compound	symmetry	system	lab value	functional	remark	result
AsSBr	P-1	at 2 GPa	AsSBr (phase not stated) at ambient pressure: band gap 2.5 eV (temperature dependence of conductivity)	DD-r2SCANH	-	calculated bandgap energy 1.85 eV
PbB2SnO6	R-3	+1% uniaxial deformation along [0001]	-	r²SCAN	-	ε(0) 14.6
intermetallic RuRh4Al5	P4/m	-	-	HSE12s+SOC	-	D(E) averaged from about 0.2 eV below to about 0.2 eV above EF 0.126 states/eV per atom
CuSbS	Pmn21	-	-	GGA-PBEsol	-	bulk modulus 86 GPa
silver bismuth sulfide Ag3BiS4	I-42m	in the Ag3BiSe4 lattice	-	r²SCAN	without LO-TO splitting	highest optical phonon frequency at Γ 231 cm^-1
monoclinic Cu2SnS3	-	pressurized to 9 GPa	-	GGA-PBEsol	without LO-TO splitting	highest optical phonon frequency at Γ 394 cm^-1
intermetallic Sc2ZnAl	Fm-3m	-	-	HSEsol	-	calculated bandgap energy 0.00 eV
L21 MnFe2Si	-	(110) in-plane biaxial strain of +0.8%	-	PET-OMat-S (machine-learned potential)	-	strain-induced change in total energy 2.070 meV atom⁻¹; avg. in-plane stress (+ = tension) 3.843 GPa
cesium potassium silver antimonide CsK2Ag3Sb2	R-3m	-	-	r²SCAN	-	electron band mass 0.28 m₀
ordered In0.25Al0.75P	P3m1	[0001], [1-100] shear strain component = +2.25%	-	r²SCAN	-	ε(0) 10.1
intermetallic NbPt2	Immm	(001) in-plane biaxial strain of -0.8%	-	PET-MAD-S 1.6 (machine-learned potential)	-	strain-induced change in total energy 2.281 meV atom⁻¹; avg. in-plane stress (+ = tension) -2.938 GPa
4H-SiC	-	(10-10) in-plane biaxial strain of +3%	-	EDIP (force field)	-	strain-induced change in total energy 27.28 meV atom⁻¹; avg. in-plane stress (+ = tension) 13.51 GPa
cadmium mercury zinc telluride Cd3Hg2Zn2Te7	R3m	-	-	Stillinger-Weber (force field)	-	bulk modulus 46 GPa
intermetallic Mg5PdSn	P4/mmm	-	-	PET-OMat-S (machine-learned potential)	-	arithmetic mean of the Voigt and Reuss shear moduli 25.66 GPa; VRH Young's modulus 66.16 GPa; single-crystal elastic constant C11 88.17 GPa; single-crystal elastic constant C12 26.72 GPa; single-crystal elastic constant C13 42.27 GPa; single-crystal elastic constant C33 72.42 GPa
PtIn2	Fm-3m	+2.4% biaxial strain in the (111) plane	-	GGA-PBEsol	-	D(E) averaged from about 0.2 eV below to about 0.2 eV above EF 0.387 states/eV per atom; average Fermi velocity 11.09 10⁵ m/s; avg. in-plane stress (+ = tension) 3.251 GPa
NiGe	P4/nmm	-3% biaxial strain in the (110) plane	-	r²SCAN	-	lattice parameter a 3.282 Å; cell length c 4.625 Å; crystallographic density Dx 8.768 g/cm³; mean nearest-neighbour distance 2.273 Å; min. Ni–1NN distance 2.273 Å; largest Ni–ligand distance in the first coordination shell 2.776 Å
ordered SnS0.5Se0.5	I4_1/amd	pressurized to 2 GPa	-	HSE	-	lowest optical phonon frequency at Γ (imaginary shown as negative) -77.10 cm^-1
vanadium titanium carbide VTi3C4	I4/mmm	-	-	GGA-PBEsol	without LO-TO splitting	highest optical phonon frequency at Γ 686 cm^-1
intermetallic LaZnAl	Imm2	-	-	r²SCAN	-	lattice parameter a 4.674 Å; length of lattice vector b 7.768 Å; cell length c 7.604 Å; crystallographic density Dx 5.564 g/cm³; mean nearest-neighbour distance 2.820 Å; min. Zn–1NN distance 2.644 Å
AgNCO	P2_1/m	-1.5% uniaxial deformation along [100]	-	MN12-L	-	calculated minimum direct energy gap 3.058 eV
γ-Si3N4	Fd-3m	+1.5% uniaxial deformation along [111]	unstrained Si3N4 (c (cubic), Fd-3m): band gap 4.8 eV	DD-r2SCANH	-	calculated minimum direct energy gap 5.274 eV
NiAs-type MgS	-	-	MgS (cubic, Fm-3m): density 2.68 g/cm³ (298 K)	r²SCAN	-	crystallographic density Dx 2.661 g/cm³; mean nearest-neighbour distance 2.601 Å; lattice parameter a 3.639 Å; cell length c 6.134 Å; mean S-site bond distance (CN = 6) 2.601 Å
Nb3W	Pm-3n	-	-	vdW-DF3-opt2	-	D(E) averaged from about 0.2 eV below to about 0.2 eV above EF 1.222 states/eV per atom
CdMg4S4Se	I-4m2	-	-	GGA-PBEsol	-	ε(0) 7.3